CaSn5Se6 (C2/m) was studied in r2SCAN + spin-orbit coupling (remark: The undoped crystal's own electrons and holes change the coefficient by 10 μV/K or more up to 10¹⁹ per cm³ at 600 K and up to 10¹⁹ at 900 K, and the second set's often at heavier doping and lower temperature too. Those values hang on the gap, and on giving electrons and holes the same relaxation time. r2SCAN usually makes a gap too narrow. HSE06 gives these bands a gap of 0.35 eV), where its thermopower S at room temperature (undoped, direction of third-highest electrical conductivity) equals -109 μV K⁻¹, its thermopower S at 600 K (undoped, direction of third-highest electrical conductivity) equals -48 μV K⁻¹ and its thermopower S at 900 K (undoped, direction of third-highest electrical conductivity) equals -35 μV K⁻¹.
A-type praseodymium(III) oxide (T = 300 K) was studied in r²SCAN, where its frequency at which the normalised accumulated lattice thermal conductivity for 100 nm crystallites reaches 50% equals 90 cm⁻¹ and its frequency at which the normalised accumulated lattice thermal conductivity for 100 nm crystallites reaches 90% equals 341 cm⁻¹.
Within HSE06 + spin-orbit coupling, IrPTe (P213) is found to have an intrinsic carrier concentration ni at T = 900 K of 1.2e+16 cm⁻³.
Cu2PdO4 (P-1) (T = 600 K) was studied in r²SCAN, where its phononic part of the thermal conductivity for heat flow along the crystallographic a axis equals 7.7 W/(m K), its phonon thermal conductivity along b equals 6.4 W/(m K) and its κL along c equals 6.7 W/(m K).
Within r²SCAN, MgCu4Sn (F-43m) is found to have a centroid of the Mg-projected phonon DOS of 212 cm⁻¹, a centroid of the Cu-projected phonon DOS of 156 cm⁻¹ and a centroid of the Sn-projected phonon DOS of 107 cm⁻¹.
ZnV2O6 (zinc metavanadate) (P-1) was studied in r²SCAN, where its rms vibrational amplitude of zinc along a single axis at T = 0 K equals 0.043 Å, its rms vibrational amplitude of vanadium along a single axis at T = 0 K equals 0.038 Å and its rms vibrational amplitude of oxygen along a single axis at T = 0 K equals 0.058 Å.
MgCdTe2 (I-42d) was studied in r2SCAN and r2SCAN+rVV10, where its ε_inf equals 6.01, its ionic dielectric constant equals 2.61, its n equals 2.45, its birefringence magnitude equals 0.003, its optical reflectivity at photon energies below Eg equals 0.177 and its high-frequency polarizability α∞ equals 20.3 Å³ per formula unit.
Within r²SCAN, GaP (gallium phosphide) (P4_2/mnm) (T = 300 K) is found to have a force from third-order IFCs as % of that from second-order IFCs at classical thermal displacements of 17, a four-phonon percentage of the total scattering rate of heat-carrying phonons of 12 and a coherences' conductivity κC as a percentage of total lattice thermal conductivity of 0.00.